Calculated properties

With DFT (PBEsol), we obtain for Zr$_2$Ti$_2$N$_3$ (space group C2/m) a density of states within about 0.2 eV of the Fermi level of 0.471 states/eV per atom, a shear modulus (Hill average) of 126.9 GPa, a Young's modulus (Hill average) of 319.2 GPa, a Poisson's ratio (Hill average) of 0.258, a longitudinal speed of sound in a polycrystal of 7.867 km/s and a transverse speed of sound in a polycrystal of 4.492 km/s.